DFT results

ordered Hf0.25Zr0.5Ti1.25N in Amm2
functional: DFT-PBEsol
density: 6.811 g/cm³
mean distance to the nearest neighbour: 2.106 Å
lattice constant a: 6.208 Å
lattice constant b: 6.945 Å
lattice constant c: 7.422 Å
mean distance from Zr to its 3 nearest neighbours: 2.208 Å

TiTaSi2 (100) surface in Immm, 3.6 Å thin film
functional: PET-OMat-S (machine-learned potential)
surface energy: 1.90 J/m²

ordered Mg0.6Zn0.4O (100) surface in C2/m, 17.3 Å thin film
functional: SevenNet-0 (machine-learned potential)
surface energy: 2.22 J/m²

alpha-Si3N4, neutral nitrogen vacancy (site 1 of 4), 28-atom host supercell
functional: DFT (LDA)
net spin moment of the cell: 1 μB
largest spin moment on one atom: 0.467 μB

HfZrCN in P3m1, neutral nitrogen vacancy, 36-atom host supercell
functional: DFT-PBEsol
density of states within about 0.4 eV of the Fermi level: 0.306 states/eV per atom

ZnBi2O6 (001) surface in P42/mnm, 9.9 Å thin film
functional: DFT-PBE
surface energy: 1.39 J/m²

HfTiNbN3 in C2
functional: DFT-PBEsol
density of states within about 0.4 eV of the Fermi level: 0.372 states/eV per atom

ordered Zr0.5Hf0.5O2 in I-4m2
functional: DFT-PBEsol
remark: doubtful: it includes the strain energy of another functional's geometry
formation energy: -3.57 eV per atom

TaW6 in C2/m, (001) surface, 21.0 Å film
functional: DFT-PBEsol
work function: 4.15 eV

GaAlS3 in P-1, bromine-on-sulfur substitution (next to 3 Al and 1 Ga), 1 in every 18 substituted
functional: DFT-PBE
remark: doubtful: the moment doesn't fit the electron count, so bands are partly filled on this k-mesh
net spin moment of the cell: 0.665 μB
largest spin moment on one atom: 0.151 μB

K2MoO4 in C2/m
functional: PBE0@PBE
computed band gap: 6.87 eV

GeSiCSn in P3m1, (11-20) surface, 5.6 Å film
functional: DFT-PBE
density of states within about 0.2 eV of the Fermi level: 0.353 states/eV per atom